Computed values

Cs3RbCu2P2 (cesium rubidium copper phosphide) [Pm]
functional: PET-MAD-S 1.6 (machine-learned potential)
formation energy: -0.39 eV per atom

Ru-Rh-Al compound RuRh3Al4 [P4/mmm]
functional: GGA-PBEsol
formation energy: -1.01 eV per atom

Hg3PbS2Te2 [R3m]
functional: DFT-LDA
formation energy: -0.13 eV per atom

Sc3Cu4Si2 (scandium copper silicide) [P-62m]
functional: HSE
formation energy: -0.56 eV per atom

MgSc2HfO6 (magnesium scandium hafnium oxide) [R-3]
functional: WC
remark: doubtful: it includes the strain energy of another functional's geometry
formation energy: -3.45 eV per atom

Pd2AlSn3 [Pn-3m]
functional: r²SCAN
formation energy: -0.39 eV per atom

V-Au compound V3Au2 [I4/mmm]
functional: r²SCAN
formation energy: -0.10 eV per atom

HfTiN2 [I41/amd]
functional: HSE
formation energy: -1.76 eV per atom